Calculated properties

## TlCs (space group #139)
PBE results
atomic volume: 61.1 Å³ per atom

## CoCd4I10 (space group #82)
r²SCAN+U results
atomic volume: 63.4 Å³ per atom